Computed values

According to rev-vdW-DF2, TiCl₄* + AlH₂* → AlH₂Cl* + TiCl₃* on Al₃Ti(110) (Al termination) has a r(Ti···Cl) of the scissile bond in the transition structure of 3.79 angstrom, a Cl···Al distance in the TS geometry (bond making) of 2.26 angstrom, a ν‡ (magnitude of the imaginary frequency, fixed slab) of 36 cm-1, a transition-state net Bader charge of the adsorbate of -2.01 e and a ZPE correction to the forward barrier of -0.01 eV.